Calculated properties

| Compound | Case | Theory | Remark | Result |
|---|---|---|---|---|
| CH₂ on Ir(111) with 7.8 preadsorbed CH per nm² | surface cell area 1.03 nm² | rev-vdW-DF2 | this method missed its lab check on clean surfaces | formation energy relative to CH₄(g) and H₂(g) 0.95 eV |
| MoO(PhEt) adsorbed on Mo(111) | PhEt: ethylbenzene | optB88-vdW//rev-vdW-DF2 | the same calculation in rev-vdW-DF2 missed its lab check | formation energy referenced to solid Mo and gas-phase CH₄, H₂O and H₂ 3.85 eV |
| RhCp adsorbed on Rh(111) precovered with 7.9 CO per nm² | surface cell area 1.01 nm² | rev-vdW-DF2 | this method missed its lab check on clean surfaces | formation energy referenced to solid Rh and gas-phase CH₄ and H₂ 4.82 eV; weakening of adsorption relative to the clean surface (positive if weaker) -0.26 eV |
| nitrogen substituting for oxygen in amorphous indium gallium zinc oxide (In:Ga:Zn = 1:3:2) | O site originally coordinated by two Ga (1.82, 1.88 Å) and one Zn (1.94 Å), Fermi level at the CBM, referenced to ½N₂ and ½O₂ | hybrid DFT (HSE06) | a learned potential made the glass; not checked against measurements, and a related check on crystals missed; a single hole may be bound too weakly; one site in one model | ΔE_f (charge 0) 4.66 eV |
| N_O defect in amorphous InGaZnO₄ with a low mass density of 5.24 g cm⁻³ | mean over 3 sites with 1 In + 1 Ga + 1 Zn around the defect's anion, Fermi level at the conduction band minimum, against ½N2 and ½O2 | hybrid DFT (HSE06) | a learned potential made the glass; not checked against measurements, and a related check on crystals missed; a single hole may be bound too weakly | ΔE_f (charge 0) 4.56 eV |
| CH₃C(CH₂)O/Ru(0001) | - | RPBE//rev-vdW-DF2 | the same calculation in rev-vdW-DF2 missed its lab check | formation energy referenced to gas-phase CH₄, H₂O and H₂ 3.38 eV |
| adsorbed SiI₂CH₂CHCH₂ on Ni–Si-terminated NiSi(010) (lattice constants ordered b < a < c) | - | RPBE//rev-vdW-DF2 | the same calculation in rev-vdW-DF2 missed its lab check | formation energy relative to CH₄(g), SiH₄(g), HI(g) and H₂(g) 0.62 eV |
| AlH₂(ads) on Al₃Ta(110) with Al termination | - | r2SCAN+rVV10//rev-vdW-DF2 | the same calculation in rev-vdW-DF2 missed its lab check | formation energy referenced to solid aluminum and H₂ gas -0.18 eV |
| Co(CO)₃ adsorbed on Si-terminated CoSi₂(111) with 16.1 × 10¹⁴ atoms/cm² of predeposited Si | surface cell area 1.12 nm² | RPBE//rev-vdW-DF2 | the same calculation in rev-vdW-DF2 missed its lab check on clean surfaces | formation energy referenced to solid Co and gas-phase CH₄, H₂O and H₂ 6.01 eV |
| adsorbed Ir(CH₂CHCH)(CO)₃ on the Si-terminated (011) facet of IrSi (axes chosen so that b < a < c) | - | RPBE//rev-vdW-DF2 | the same calculation in rev-vdW-DF2 missed its lab check; some starts fell apart, so it may be short-lived | formation energy referenced to solid Ir and gas-phase CH₄, H₂O and H₂ 9.55 eV |
| Ta(NH)Br₂ on N-terminated ε-TaN(101̄1) | - | optB88-vdW//rev-vdW-DF2 | the same calculation in rev-vdW-DF2 missed its lab check | formation energy referenced to solid Ta and gas-phase HBr, NH₃ and H₂ -6.12 eV |
| CH₃NC on Ni-terminated δ-Ni₂Si(100), indexed with b < a < c | - | RPBE//rev-vdW-DF2 | the same calculation in rev-vdW-DF2 missed its lab check | formation energy referenced to gas-phase CH₄, NH₃ and H₂ 3.26 eV |